Computed values

When the reaction O-H* + HfCp2Cl2 → O-Hf(C5H5)Cl2* + CpH (HfCp2Cl2 = dichlorobis(cyclopentadienyl)hafnium) at a full inhibitor layer of acetic acid (bound by AcOH + OH* → C2H3O2* + H2O; 3.4 per nm²), less one molecule per cell, on amorphous SiO2 with 4.1 OH per nm² (1.45 nm² cell) is calculated with HSE06-D3(BJ)//r2SCAN+rVV10 (remark: not checked against measurements; one patch of a glass that a learned potential made; the slab has a lower form), the transition-state energy (relative to the separated reactants) is 0.88 eV, the activation barrier (from the adsorbed state) is 1.96 eV, the shift of the transition-state energy by the inhibitor (inhibited less uninhibited surface, each at its best site) is 0.76 eV, the reaction energy (from the separated reactants to the adsorbed products) is -0.66 eV and the reaction energy (from the separated reactants to the separated products) is -0.21 eV.
When the H2NCH2CH2NH2-assisted aqueous reaction Si(OH)3-NHSiH3 + H2O (Si–N cleavage, silicon nitride cluster model) (associative attack at 1 molar etchant, with 3 more water molecules included explicitly) is calculated with PBE0-D3(BJ)/SMD//B3LYP-D4 (remark: this method missed its lab check; the change with temperature is unreliable; ωB97M-V's Si-N barriers are far below those from measured etch rates), the log10 of the Eyring rate per bond in s⁻¹ (80 °C, 1 mol/L of etchant) is 2.3.
When the gas-phase reaction [LuBr3]2 → 2 LuBr3 is calculated with PBE0-D3(BJ) (remark: not checked against measurements), the dissociation enthalpy at 298 K is 209.7 kJ/mol and the reaction entropy at 298 K and 1 bar is 179 J/(mol K).
We ran r2SCAN+rVV10 on the reaction O-H* + HfCp(NMe2)3 → O-Hf(C5H5)(NMe2)2* + HNMe2 (HfCp(NMe2)3 = (cyclopentadienyl)tris(dimethylamido)hafnium) at a full inhibitor layer of 2,2,6,6-tetramethyl-3,5-heptanedione (enol) (bound by Hthd + OH* → C11H19O2* + H2O; 1.7 per nm²), less one molecule per cell, on OH-terminated amorphous HfO2 (6.7 OH nm⁻²) (A = 1.19 nm² per cell) (remark: not checked against measurements; one patch of a glass that a learned potential made) and found that its transition-state energy (relative to the separated reactants) is -0.87 eV, its activation barrier (from the adsorbed state) is 0.26 eV, its shift of the transition-state energy by the inhibitor (inhibited less uninhibited surface, each at its best site) is 0.86 eV, its reaction energy (from the separated reactants to the adsorbed products) is -1.66 eV and its reaction energy (from the separated reactants to the separated products) is -1.41 eV.
When Re3N [P-6m2] is calculated with RPBE + Boltzmann transport with electron-phonon scattering (remark: the same calculation in r2SCAN missed its lab check on Hall coefficients for a constant mean free path), the ordinary weak-field Hall coefficient at 295 K (negative if electron-like) (field along a) is 0.289 ×10⁻¹⁰ m³/C, the ordinary weak-field Hall coefficient at 295 K (negative if electron-like) (field along c) is -1.57 ×10⁻¹⁰ m³/C, the ordinary weak-field Hall coefficient at 295 K (negative if electron-like) (averaged over directions) is -0.332 ×10⁻¹⁰ m³/C and the phonon-limited Hall mobility at 295 K (from the means over directions) is 2.2 cm²/(V s).
We ran transition-state theory on rev-vdW-DF2//r2SCAN+rVV10 on the reaction Ru(EtCp)2 → C14H17Ru* + H* (by C-H scission; Ru(EtCp)2 = bis(ethylcyclopentadienyl)ruthenium) at a full inhibitor layer of diethyl sulfide (bound by Et2S → C2H5S* + C2H5*; 2.5 per nm²), less one molecule per cell, on clean (0001) surface of ruthenium (cell footprint 1.57 nm², gas pressure set to 10 Pa) (remark: not checked against measurements; an unconfirmed saddle; assumes that the H is carried off; the inhibitors move aside, over an unknown barrier; with estimated vibrations) and found that its log10 of the net rate per site in s⁻¹, ignoring competing reactions (150 °C) is 2.7, its log10 of the net rate per site in s⁻¹, ignoring competing reactions (250 °C) is 1.9 and its log10 of the net rate per site in s⁻¹, ignoring competing reactions (350 °C) is 1.4.
We ran ωB97M-V//ωB97X-D3(BJ) on F-atom loss on electron ionization of gaseous LuF3 (products: LuF2⁺ + F + 2 e⁻) (remark: not checked against measurements) and found that its thermochemical threshold energy at 0 K is 13.43 eV.
We ran PBEsol (partly with r2SCAN force constants) + T-matrix and Boltzmann transport on a Na-for-In substitution in ZnInGaO4 [R3m] (ordered cell, defect charge -2, defect density 1e20 cm⁻³, scattering by free carriers not included) (remark: the same calculation in r2SCAN missed its lab check on dopants that give free carriers; the change in the bonds probably reaches beyond the atoms calculated; the real, disordered material conducts heat much less well) and found that its mean phonon-defect scattering rate from the mass change alone (0.5 THz) is 0.010 ns⁻¹, its mean phonon-defect scattering rate from the mass change alone (1 THz) is 0.15 ns⁻¹, its mean phonon-defect scattering rate from the mass change alone (1.5 THz) is 0.78 ns⁻¹, its mean phonon-defect scattering rate from the mass change alone (2 THz) is 1.6 ns⁻¹, its mean phonon-defect scattering rate from the mass change alone (3 THz) is 11 ns⁻¹ and its mean phonon-defect scattering rate from the mass change alone (4 THz) is 26 ns⁻¹.